{"formula": "RbPtUS3", "sg": "Cmcm", "xc": "DFT-HSE06", "computed band gap [eV]": 0.38}
{"formula": "C12H12CoO6", "sg": "P2_1/c", "xc": "DFT-HSE06", "computed band gap [eV]": 2.88}
{"formula": "Co4PdSe8", "sg": "F-43m", "xc": "DFT-HSE06", "computed band gap [eV]": 0.00}
{"formula": "Fe3Rh4", "sg": "I4/mmm", "xc": "DFT-r2SCAN", "computed band gap [eV]": 0.00}
{"formula": "Ba2HOBr", "sg": "P3m1", "xc": "DFT-HSE06", "computed band gap [eV]": 4.67}
{"formula": "chalcopyrite In0.5Al0.5As", "xc": "GW (G0W0 from r2SCAN)", "computed band gap [eV]": 1.82}
{"formula": "Rb3NaU3S8", "sg": "R-3m", "xc": "r2SCAN+rVV10", "computed band gap [eV]": 0.52}
{"formula": "Tl3Tm2BiTe6", "sg": "C2/m", "xc": "DFT-HSE06", "remark": "4f levels left out", "computed band gap [eV]": 0.74}